Simulation summary

We ran DFT (PBEsol) on N1 O3 Zr12 [P312] and found that its enthalpy of formation is -1.3 eV/atom.
We ran r2SCAN meta-GGA on Co1 Ge1 Mn1 Rh1 [F-43m] and found that its enthalpy of formation is -0.4 eV/atom.
When Ca2 In1 La1 S3 Se1 [Pm] is calculated with HSE06 hybrid DFT, the enthalpy of formation is -1.8 eV/atom.
When Cu4 Ge2 Mn1 Ni1 S8 [Amm2] is calculated with MACE-MPA-0 (machine-learned potential), the enthalpy of formation is -0.4 eV/atom.
When InAl4Sb5 [I-4m2] is calculated with r2SCAN meta-GGA, the enthalpy of formation is -0.3 eV/atom.
We ran r2SCAN meta-GGA on N4 Ti1 V2 Zr1 [R3m] and found that its enthalpy of formation is -1.5 eV/atom.
We ran r2SCAN+rVV10 on Sb4S2SeTe3 [Cm] (remark: doubtful: it includes the strain energy of another functional's geometry) and found that its enthalpy of formation is -0.2 eV/atom.
When Co2 Fe3 Si3 [Cmmm] is calculated with PET-OMat-S (machine-learned potential), the enthalpy of formation is -0.4 eV/atom.
When Zr3Pt2NiAl3 [P-62m] is calculated with DFT (PBEsol), the enthalpy of formation is -0.9 eV/atom.
When InGaAlN3 [Cc] is calculated with DFT (PBEsol), the enthalpy of formation is -0.7 eV/atom.
We ran r2SCAN+SOC on Ru2 V3 W1 [Cmmm] and found that its enthalpy of formation is -0.3 eV/atom.
We ran r2SCAN+rVV10 on ZrCoSi [Pnma] and found that its enthalpy of formation is -0.8 eV/atom.
When Ti2CoNiGe2 [Pmc21] is calculated with r2SCAN meta-GGA, the enthalpy of formation is -0.6 eV/atom.
When Ag8 Y3 [C2/m] is calculated with MACE-MPA-0 (machine-learned potential), the enthalpy of formation is -0.2 eV/atom.
When Mo1 N2 Na4 O2 [P-1] is calculated with HSE06 hybrid DFT, the enthalpy of formation is -1.1 eV/atom.
We ran HSE06 hybrid DFT on SrAg2GeS4 [I222] and found that its enthalpy of formation is -0.9 eV/atom.